Calculated properties

[r²SCAN] Ti2TaBi [P4/mmm] (remark: metallic, and in good metals electrons carry most of the heat): Pugh's ductility index (B/G) = 1.93, longitudinal acoustic velocity = 4.55 km/s, transverse elastic wave velocity v_t = 2.52 km/s, average elastic wave velocity v_m = 2.80 km/s, Debye temperature T_D = 314 K, lower limit of lattice thermal conductivity = 0.75 W/m·K